Computed values

crystal  symmetry  case  method  remark  result  measured
zinc-blende InP  F-43m  (110) surface, 6.2 Å film  WC  doubtful: it includes the strain energy of another functional's geometry  surface energy 0.73 J/m^2  surface energy 0.86 J/m² ((110) face, fracture surface energy)
MnCoNi₆  P4/mmm, No. 123  neutral Ni antisite on the Mn site, 32-atom simulation cell, with respect to the elemental phases  PET-OMat-S (machine-learned potential)  -  formation energy 0.50 eV  -
ordered In₀.₅Al₀.₅N  R3̄m, No. 166  -  GGA-PBE  -  elastic constant C44 110.7 GPa  -
(100)-oriented TaReSi₄ surface  C2/m, No. 12  film thickness 15.8 Å  PET-MAD-S 1.6 (machine-learned potential)  -  surface energy 1.71 J/m^2  -
GeO2  Pa-3  (001) surface, 9.5 Å film  GGA-PBE  -  surface energy 0.79 J/m^2  -
HfRhGa  P-62m  (10-10) surface, 6.3 Å film  GGA-PBE  -  electronic DOS in a window of about ±0.2 eV centered on the Fermi energy 1.080 states/eV per atom  -
Ta2NbCN2  Amm2  (010) surface, 18.3 Å film  GGA-PBEsol  -  surface energy 3.58 J/m^2  -
Ag₅HgSbO₆  P3̄1c, No. 163  -  r²SCAN  -  a 5.945 Å; lattice parameter c 12.35 Å  -